Formula  Symmetry  System  Theory  Remark  Result
SiGe<sub>11</sub>  C222  -  SevenNet-0 (machine-learned potential)  -  volume 23.4 Å³ per atom
Sn<sub>4</sub>Rh  P3<sub>1</sub>21  (11-20) plane strained biaxially by +2%, remaining dimensions unchanged  MACE-MPA-0 (machine-learned potential)  -  energy relative to the unstrained cell 9.234 meV/atom; mean in-plane stress, positive in tension 2.956 GPa
Hg<sub>8</sub>Cd<sub>2</sub>Se<sub>3</sub>STe<sub>6</sub>  Pm  -  PET-OMAD-S (machine-learned potential)  -  formation energy -0.19 eV per atom
PtRu<sub>4</sub>V<sub>5</sub>  P4/mmm  -  PET-OMat-S (machine-learned potential)  without LO-TO splitting  highest zone-center phonon 209 cm⁻¹